Within PBEsol, B2 Co3 Ho1 (space group P6/mmm, No. 191) (+3% uniaxial strain along [11-20]) (remark: doubtful: the cells may be in different spin or electronic states, so their differences needn't come from the stated change) is found to have a DOS near EF (about ±0.2 eV) of 1.032 states/eV per atom, a spin polarization ratio near the Fermi energy of -53.29 % and a strain-induced change in total energy of -4.246 meV atom⁻¹. Within LDA (VWN), Hf1 Nb1 V4 (space group F-43m, No. 216) is found to have a DOS near EF (about ±0.2 eV) of 1.811 states/eV per atom. Within r2SCAN, B2 Co2 La1 (space group I4/mmm, No. 139) (-1% biaxial strain in the (001) plane) is found to have a DOS near EF (about ±0.2 eV) of 0.427 states/eV per atom, a polarization-averaged intraband plasma energy of 3.899 eV, an unscreened plasma energy in the basal plane of 3.671 eV, a Drude ħω_p (c-axis component) of 4.320 eV, a ⟨ρλ⟩ (orientational average) of 14.19 10⁻¹⁶ Ω m² and a basal-plane ρλ of 15.75 10⁻¹⁶ Ω m². Ni1 Rh4 (space group Immm, No. 71) was studied in HSE06, where its DOS near EF (about ±0.2 eV) equals 0.906 states/eV per atom, its Hill shear modulus equals 132.1 GPa, its Young's modulus E in the Hill approximation equals 341.4 GPa, its Poisson's ratio (Hill) equals 0.293, its vL (polycrystal) equals 6.116 km s⁻¹ and its aggregate shear-wave velocity VS equals 3.312 km s⁻¹. Ta2VCN2 (space group Cm) was studied in SG4, where its DOS near EF (about ±0.2 eV) equals 0.538 states/eV per atom. Ir4 Mg3 Zr1 (space group P4/mmm, No. 123) (on the lattice of Mg3TaIr4) was studied in r2SCAN, where its DOS near EF (about ±0.2 eV) equals 0.318 states/eV per atom. Within PBEsol, C3 Si1 Ti1 W1 (space group P3m1, No. 156) is found to have a DOS near EF (about ±0.2 eV) of 0.378 states/eV per atom, a C11 of 342.0 GPa, a C12 of 145.9 GPa, a C13 of 131.8 GPa, a C33 of 400.8 GPa and a C44 of -3.80 GPa. In3AsSb2 (space group P-3m1) was studied in HSE06, where its DOS near EF (about ±0.2 eV) equals 0.443 states/eV per atom. Within HSE03+SOC, HfRh (space group Pmma) is found to have a DOS near EF (about ±0.2 eV) of 0.621 states/eV per atom and an average Fermi velocity of 5.274 10⁵ m/s. Hf1 K2 O6 Ta1 (space group Fm-3m, No. 225) was studied in r2SCAN, where its DOS near EF (about ±0.2 eV) equals 0.523 states/eV per atom. Ag2 Cu3 Ir1 (space group P2/m, No. 10) was studied in PBEsol, where its DOS near EF (about ±0.2 eV) equals 0.599 states/eV per atom. La1 Sr1 (space group P4/nmm, No. 129) was studied in HSE06, where its DOS near EF (about ±0.2 eV) equals 1.021 states/eV per atom. Within vdW-DF-cx, Al2 Au1 Pt1 (space group Fm-3m, No. 225) is found to have a DOS near EF (about ±0.2 eV) of 0.262 states/eV per atom and an average Fermi velocity of 11.16 10⁵ m/s. ZrCuGaAl (space group Pmmm) was studied in r2SCAN, where its DOS near EF (about ±0.2 eV) equals 0.343 states/eV per atom, its average Fermi velocity equals 6.112 10⁵ m/s, its Hill shear modulus equals 76.21 GPa, its Young's modulus E in the Hill approximation equals 188.9 GPa, its Poisson's ratio (Hill) equals 0.239 and its vL (polycrystal) equals 5.852 km s⁻¹. Pt3Ge (space group Pm-3m) (on the lattice of Ni3Ge) was studied in LAK, where its DOS near EF (about ±0.2 eV) equals 0.262 states/eV per atom and its average Fermi velocity equals 4.909 10⁵ m/s. Within rev-vdW-DF2, D022 TiAl3 (space group I4/mmm) is found to have a DOS near EF (about ±0.2 eV) of 0.443 states/eV per atom and an average Fermi velocity of 4.599 10⁵ m/s. Within OFR2, BaHgSn (space group P-6m2) is found to have a DOS near EF (about ±0.2 eV) of 0.389 states/eV per atom and an average Fermi velocity of 2.971 10⁵ m/s. Within BLYP, Al1 As2 In2 N1 (space group P3m1, No. 156) is found to have a DOS near EF (about ±0.2 eV) of 0.104 states/eV per atom. TaNb3 (space group P4/nmm) was studied in PBEsol, where its DOS near EF (about ±0.2 eV) equals 1.450 states/eV per atom. Within LDA, YZrSn4 (space group F-43m) is found to have a DOS near EF (about ±0.2 eV) of 1.118 states/eV per atom. Within AM05, TiVSi (space group P4/nmm) (-2% uniaxial strain along [100]) is found to have a DOS near EF (about ±0.2 eV) of 0.524 states/eV per atom, a strain-induced change in total energy of -0.646 meV atom⁻¹ and a stress along the uniaxial loading direction (positive for tension) of 0.814 GPa. Within AM05, Au2 Sc3 Sn3 (space group P-62m, No. 189) is found to have a DOS near EF (about ±0.2 eV) of 0.549 states/eV per atom. Within SCAN, BaPt2Cu4 (space group I4/mmm) is found to have a DOS near EF (about ±0.2 eV) of 0.373 states/eV per atom. Cr5 Ti1 (space group C2/m, No. 12) (-2.4% biaxial strain in the (010) plane) was studied in r2SCAN, where its DOS near EF (about ±0.2 eV) equals 0.626 states/eV per atom, its strain-induced change in total energy equals 15.44 meV atom⁻¹ and its mean biaxial stress (tension positive) equals -8.530 GPa. Ru7Rh (space group P-6m2) was studied in BLYP, where its DOS near EF (about ±0.2 eV) equals 0.846 states/eV per atom. Cu2 In2 Ni1 Pd1 Zr2 (space group P-4m2, No. 115) was studied in r2SCAN, where its DOS near EF (about ±0.2 eV) equals 0.397 states/eV per atom. Hf1 Se2 Te2 Ti1 (space group P2/m, No. 10) (-2% uniaxial strain along [010]) was studied in r2SCAN-L, where its DOS near EF (about ±0.2 eV) equals 0.246 states/eV per atom. Au1 La1 Sb1 (space group P63mc, No. 186) was studied in AM05, where its DOS near EF (about ±0.2 eV) equals 0.709 states/eV per atom. Within optB88-vdW, Sr2Pd3Ge (space group R-3m) is found to have a DOS near EF (about ±0.2 eV) of 0.430 states/eV per atom. Within optB88-vdW, Ni1 Rh2 Ta1 (space group P4/mmm, No. 123) is found to have a DOS near EF (about ±0.2 eV) of 0.874 states/eV per atom and an average Fermi velocity of 2.698 10⁵ m/s. Ge1 Pd4 Si1 (space group P4mm, No. 99) was studied in HSE06, where its DOS near EF (about ±0.2 eV) equals 0.128 states/eV per atom, its Hill shear modulus equals 51.19 GPa, its Young's modulus E in the Hill approximation equals 139.4 GPa, its C11 equals 197.8 GPa, its C12 equals 160.1 GPa and its C13 equals 124.1 GPa. N1 V2 Zn1 (space group P63/mmc, No. 194) (on the lattice of Ti2ZnN) was studied in WC, where its DOS near EF (about ±0.2 eV) equals 0.690 states/eV per atom.